Computed values

SiH2Cl(ads) on Si-terminated t-WSi2(112) (W precoverage = 18.5 nm⁻²), supercell area of 1.24 nm² by rev-vdW-DF2 (remark: an adsorbed state may be short-lived; the layer is metastable) → nearest surface W distance from adsorbate Si 2.42 Å, nearest surface W distance from adsorbate H 1.90 Å, nearest surface W distance from adsorbate Cl 2.46 Å, d_max(Si-H) within the adsorbate 1.70 Å, Si–Cl bond length in the adsorbate 2.36 Å